Computed values

OH-terminated a-WO₃ (4.1 OH/nm²) as a model for tungsten native oxide, tetrakis(ethylmethylamido)hafnium adsorbed, 1.46 nm² cell by transition-state theory on rev-vdW-DF2//r2SCAN+rVV10 (remark: not checked against measurements; one patch of a glass that a learned potential made) → Arrhenius parameter Ea of molecular desorption at 250 °C 1.41 eV, log10 of the rate constant for non-dissociative desorption in s⁻¹ at 150 °C 5.2, log10 of the rate constant for non-dissociative desorption in s⁻¹ at 250 °C 8.4, log10 of the rate constant for non-dissociative desorption in s⁻¹ at 350 °C 10.6, log10 of the rate constant for non-dissociative desorption in s⁻¹ at 450 °C 12.1
H interstitial in amorphous In-Ga-Zn-O (In:Ga:Zn = 4:2:3) by DD-PBE0 (remark: a learned potential made the glass; not checked against measurements) → σ[ε(+1/-1)] over sites (q = -1: hydride only) 0.22 eV